5-atom Ni cluster on α-SiO2(101) (cristobalite) with a surface F density of 4.9 nm⁻², lowest form found, unreacted with the surface by DFT (PBEsol) (remark: the same calculation in r2SCAN+rVV10 missed its lab check; a lower flat form between the capping groups may have been missed; rests on an intact structure that is metastable against reacting with the surface; the program warned about an electronic state; a cluster changed between flat and heaped in this method) => energy to split into supported clusters of 3 and 2 atoms 3.51 eV
Ru cluster of 5 atoms on the Si(111) surface, each top Si site bearing a single CH3, lowest form found, unreacted with the surface by DFT (PBEsol) (remark: the same calculation in r2SCAN+rVV10 missed its lab check; a much lower form may have been missed; rests on an intact structure that is metastable against reacting with the surface) => energy to split into supported clusters of 3 and 2 atoms 6.92 eV
W_5/TiC(100) (clean surface), lowest form found, unreacted with the surface by RPBE (remark: the same calculation in r2SCAN+rVV10 missed its lab check; rests on an intact structure that is metastable against reacting with the surface) => energy to split into supported clusters of 3 and 2 atoms 3.57 eV
Ru_5 cluster on monolayer MoSe2, lowest form found, unreacted with the surface by DFT (PBEsol) (remark: the same calculation in r2SCAN+rVV10 missed its lab check; rests on an intact structure that is metastable against reacting with the surface) => energy to split into supported clusters of 3 and 2 atoms 3.60 eV